First-principles data

| Compound | Space group | expt. | Functional | Effective mass of electrons [m_0] |
|---|---|---|---|---|
| thallium niobate | Pm3̄m, #221 | - | r2SCAN | 0.48 |
| SnCa₃S₄ | Pmmm, #47 | - | r2SCAN | 0.45 |
| NbRbOI₄ | C2, #5 | - | r2SCAN | 1.78 |
| pyrochlore lanthanum stannate | - | - | r2SCAN | 0.37 |
| Hg₃As₄O₁₂ | P3̄1m, #162 | - | r²SCAN+rVV10 | 0.23 |
| Cd₂P₃Cl | C2/c, #15 | - | r2SCAN | 0.39 |
| RaAc2Sn3O10 | P4/mmm | - | r2SCAN | 0.27 |
| tungsten dichloride dioxide | Fmm2, #42 | - | r²SCAN+rVV10 | 1.67 |
| W₂CuYO₈ | P2/c, #13 | - | r2SCAN | 2.72 |
| 6H-lead iodide | P3m1, #156 | - | r²SCAN+rVV10 | 0.39 |
| NaSi2N3 | Cmc21 | - | r2SCAN | 0.42 |
| silicon diiodide | P3̄m1, #164 | - | r²SCAN+D4 | 0.35 |
| NbTl₃S₄ | I4̄3m, #217 | - | r2SCAN | 1.92 |
| In₂Zn₂S₅ | R3m, #160 | - | r²SCAN+rVV10 | 0.19 |
| In₂MgGeO₆ | R3, #146 | - | r2SCAN | 0.26 |
| alpha-hafnium nitride bromide | - | - | r2SCAN | 0.53 |
| Y2Bi4O9 | C222 | - | r2SCAN | 0.36 |
| In₂AgTe₃I | P1, #1 | - | r²SCAN+rVV10 | 0.19 |
| indium monotelluride | P6₃/mmc, #194 | InTe (tetragonal, I4/mcm): electron mass 0.09 m_e | r2SCAN | 0.27 |
| NaCl-type magnesium telluride | - | - | r2SCAN | 0.24 |
| GaBO₂Te | C2, #5 | - | r2SCAN | 0.36 |
| SnPbK₂Sb₂ | P3m1, #156 | - | r²SCAN+rVV10 | 0.21 |
| GaAgSeS | I2₁2₁2₁, #24 | - | r2SCAN | 0.15 |
| InCd₂AgSe₄ | Pmn2₁, #31 | - | r²SCAN+rVV10 | 0.09 |